First-principles data

Compound  System  Theory  Remark  Absolute oxygen-17 quadrupolar coupling C_Q averaged over all oxygen atoms [MHz]  Mean oxygen-17 quadrupolar coupling magnitude C_Q for the 62 atoms with 3 metal nearest neighbours [MHz]  Mean oxygen-17 quadrupolar coupling magnitude C_Q for the 33 atoms with 4 metal nearest neighbours [MHz]
low-density a-InGaZnO4 (ρ = 5.24 g/cm³)  96 O atoms, defect-free, quenched sample 5  LAK on r2SCAN geometries  such values missed their lab check; a learned potential made the glass  3.75  4.44  2.42